{"formula": "Nb at the [1-10] Σ11 (113) symmetric tilt grain boundary in bcc Mo", "case": "on the Mo site under the strongest compression, 1 solute/0.99 nm²", "xc": "r2SCAN meta-GGA", "remark": "this method missed its lab check", "segregation energy from a substitutional site in bulk Mo (negative if bound) [eV]": 0.42}
{"formula": "pristine Ru(0001)", "case": "(cyclopentadienyl)trimethoxohafnium adsorbed on a full inhibitor layer of butanethiol (bound by BuSH → C4H9S* + ½ H2; 5.7 per nm²), less one molecule per cell,, slab cell with a surface area of 1.57 nm²", "xc": "optB88-vdW//r²SCAN+rVV10", "remark": "not checked against measurements", "molecular adsorption energy (negative if bound) [eV]": -0.93}
{"formula": "c-silicon", "case": "substitutional silver (Ag_Si), most stable configuration of each charge state", "xc": "DD-r²SCAN", "remark": "the spin is unsure", "isotropic principal value of the elastic dipole (positive if it expands the crystal) (charge 0) [eV]": 3.2}
{"formula": "hydrogenated amorphous silicon carbon nitride (SiCN:H) with 39 at.% H (model composition Si36N22C28H54)", "case": "reaction Si-N + H2O → Si-OH + H-N of one molecule with one Si-N bond, one bond picked for low E_TS, r = 1.77 Å, attacked Si coordination: 2 N + 2 C, leaving N coordination: 1 H + 2 Si at 116°/118° to the bond", "xc": "PBE0-D3(BJ) on r²SCAN+rVV10 geometries", "remark": "the glass is a bond-switching model; leaves out any barrier to the bond's final parting", "computed gap of the cell at Γ (at the transition state) [eV]": 5.54}
{"formula": "monoclinic hafnia", "sg": "P21/c", "case": "rhodium in an interstitial position (Rh_i), M_tot = 0 μ_B at q = +3, M_tot = 1 μ_B at q = +2", "xc": "DD-r²SCAN", "remark": "a lower electronic state was found; such values missed their lab check", "relaxation energy (charge +3, from the geometry of charge +2) [eV]": 1.70, "Huang Rhys factor (charge +3, from the geometry of charge +2)": 44, "effective phonon energy (charge +3, along the +3/+2 configuration coordinate) [meV]": 35, "relaxation energy (charge +2, from the geometry of charge +3) [eV]": 2.29, "Huang Rhys factor (charge +2, from the geometry of charge +3)": 59, "effective phonon energy (charge +2, along the +3/+2 configuration coordinate) [meV]": 36}
{"formula": "PH3 on the bare palladium (111) surface", "case": "molecular adsorbate, areal density 0.95 nm⁻²", "xc": "r²SCAN+rVV10", "shortest bond from adsorbate P to surface Pd [Å]": 2.40, "largest change in P-H bond length on adsorption [Å]": 0.006}
{"formula": "reaction Hacac* → acac* + H* on Sc/Si-terminated ScSi(010) (axes c < a < b)", "case": "Hacac: acetylacetone (enol), acac: acetylacetonate", "xc": "RPBE//rev-vdW-DF2", "remark": "the program warned about an electronic state", "activation barrier from the adsorbed reactant [eV]": 0.70, "energy of the transition state relative to the gas-phase reactant [eV]": -0.61}
{"formula": "electron-impact ion-pair formation from gas-phase SBr2 giving SBr⁺ and Br⁻", "xc": "ωB97M-V//ωB97X-D3(BJ)", "remark": "not checked against measurements", "thermochemical threshold energy at 0 K [eV]": 8.17}
{"formula": "methylated amorphous SiO2 (a model of SiOCH), with 2.8 Si-CH3 and 1.4 OH per nm²", "case": "reaction O-H* + Si(nBu)(OH)3 → O-Si(nBu)(OH)2* + H2O (Si(nBu)(OH)3 = butyltrihydroxysilane), 1.45 nm² cell, gas at 10 Pa", "xc": "transition-state theory on rev-vdW-DF2//r²SCAN+rVV10", "remark": "this method missed its lab check on sticking probabilities; one patch of a glass that a learned potential made; the slab may have a lower form; with estimated vibrations", "Arrhenius activation energy of the reaction from the adsorbed state (250 °C) [eV]": 1.30, "log10 of the rate constant of the reaction from the adsorbed state in s⁻¹ (250 °C)": 0.0, "log10 of the reverse rate constant in s⁻¹ (250 °C)": 3.6, "log10 of the reaction probability per collision (250 °C)": -10.7}
{"formula": "4H-silicon carbide", "sg": "P63mc", "case": "carbon monovacancy (V_C), most stable configuration of each charge state", "xc": "HSE06 hybrid DFT", "remark": "not checked against measurements", "transition level above the valence band top at a hydrostatic volume change of -1.5% (+2/+1) [eV]": 1.675, "transition level above the valence band top at a hydrostatic volume change of +1.5% (+2/+1) [eV]": 1.718, "transition level above the valence band top at +2% biaxial strain in the (001) plane (+2/+1) [eV]": 1.628, "transition level above the valence band top at -1% strain under uniaxial stress along [100] in the most favourable orientation (+2/+1) [eV]": 1.561, "transition level above the valence band top at +1% strain under uniaxial stress along [100] in the most favourable orientation (+2/+1) [eV]": 1.644}
{"formula": "wurtzite AlN with Zn on 8.33% of the cation sites and Si on 8.33% of the cation sites", "case": "(0001) film at -2% biaxial strain, one quasi-random Al40Zn4Si4N48 cell, lowest unconstrained path found for polarization reversal in 48 formula units", "xc": "r²SCAN+rVV10", "volume per cation site (at the transition state) [Å³]": 20.55, "c/a ratio (at the transition state)": 1.692, "computed band gap (at the transition state) [eV]": 3.68}
{"formula": "diffusion of the N vacancy along the (10-13) twin boundary in WC-type TaN", "xc": "RPBE", "remark": "not checked against measurements", "segregation energy from the same defect in bulk TaN (negative if bound) [eV]": -2.38}
{"formula": "monoclinic (P21/c) HfO2 with Zr on 75% of the cation sites, with the dopants filling adjacent cation planes in turn, normal to the polar phase's b axis", "case": "stress-free, Zr24Hf8O64 cell", "xc": "DFT-LDA", "remark": "not checked against measurements", "mean optical permittivity": 5.22}
{"formula": "the sublimation 1/2 Ga2(C7H17N2)2H4(s) → GaC7H19N2(g) (C7H17N2 has SMILES CN(C)CC(C)(C)C[NH-])", "case": "molecular crystal, space group P21/c, 2 formula units per primitive cell", "xc": "rev-vdW-DF2", "remark": "this method missed its lab check on differences between like compounds; this functional's sublimation energies depend on the pseudopotentials", "static sublimation energy (no vibrations) [kJ/mol]": 119.8, "sublimation enthalpy at 298 K (estimated as the static energy minus 2RT) [kJ/mol]": 114.8}
{"formula": "bare tetragonal W2N(001), of the β-Mo2N type", "case": "surface N atom (bonded to 6 W; 2.3 Å below the surface's top heavy atom; one of 8 alike)", "xc": "RPBE ΔSCF on r²SCAN+rVV10 geometries", "remark": "its lab check passed, but had no case like this; the surface is metastable, as it has a lower form", "core-level N 1s binding energy (from the Fermi level, calibrated to one measured line) [eV]": 398.82, "core-level N 1s binding-energy shift (relative to the substrate's own line) [eV]": 0.23}
{"formula": "low-density a-InGaZnO4 model with ρ = 5.53 g·cm⁻³", "case": "O atom (bonded to 2 In, 1 Ga and 1 Zn at 1.92 to 2.29 Å), melt-quench model no. 2, without defects", "xc": "r2SCAN meta-GGA", "remark": "such values missed their lab check; a learned potential made the glass", "quadrupole coupling C_Q of ¹⁷O [MHz]": -1.98, "field-gradient asymmetry η": 0.88}